First-principles data

Calculations on the (110) surface plane of Y2Sc2InN5 (space group I4/mmm, No. 139) (film thickness 9.5 Å) with r2SCAN+rVV10 (remark: doubtful: it includes the strain energy of another functional's geometry) yield a surface energy per unit area of 1.3 J/m2.